1. CdMgS2 (Pmmn): HSE06 theoretical smallest valence-to-conduction band gap at the same k-point 2.614 eV